DFT results

diamond cubic Si, vacancy-platinum pair (V(Si)–Pt(Si)), charge -2, atom: Si with 3 Si at 2.37 to 2.46 Å and 1 Pt at 2.56 Å, 2.0 Å from the defect
functional: HSE06 ΔSCF on r2SCAN geometries
remark: such values missed their lab check; one k-point can split like atoms by about 0.3 eV; the frozen core may make Si's shifts 10 to 20% too large
Si 2p core-level binding energy shift from the defect-free crystal: -0.50 eV

low quartz (SiO2), hydrogen-hafnium pair (H(i)–Hf(Si)), charge -1, atom: Si with 4 O at 1.63 to 1.67 Å and 1 H at 1.77 Å, 1.8 Å from the defect
functional: r2SCAN ΔSCF
remark: such values missed their lab check; the frozen core may make Si's shifts 10 to 20% too large
Si 2p core-level binding energy shift from the defect-free crystal: -1.84 eV
initial-state term of ΔE_B(Si 2p) (defective minus perfect crystal): -1.51 eV
screening contribution to the Si 2p binding-energy shift with respect to the pristine crystal: -0.33 eV

Si4O5N2 on Si(001), Si atom (bonded to 1 O at 1.67 Å, 1 H at 1.73 Å, 1 N at 1.75 Å and 2 Si at 2.36 to 2.41 Å; bonded to the added H; 0.8 Å into the Si from the interface) at interstitial H (charge -1; 1.9 Å into the Si from the interface) in a stack
functional: r2SCAN ΔSCF on HSE06 geometries
remark: atoms' shifts narrowly missed their lab check; one small model of the interface; the frozen core made Si's shifts 12% too large in test molecules
Si 2p core-level shift (CLS) referenced to the same atom in the defect-free cell: -0.93 eV

Al0.25Ga0.75N with Si3N4 films on its polar faces, Si atom (bonded to 3 N at 1.73 to 1.76 Å and 1 Si at 2.62 Å; 1.6 Å from the defect's centre; 4.0 Å into the amorphous Si3N4 from the interface at the metal face (0001) of Al0.25Ga0.75N) at an N vacancy (charge +1; 3.4 Å into the amorphous Si3N4 from the interface at the metal face (0001) of Al0.25Ga0.75N) in a stack
functional: r2SCAN ΔSCF on HSE06 geometries
remark: atoms' shifts narrowly missed their lab check; one small model of the interface; the frozen core made Si's shifts 12% too large in test molecules
Si 2p core-level shift (CLS) referenced to the same atom in the defect-free cell: 0.11 eV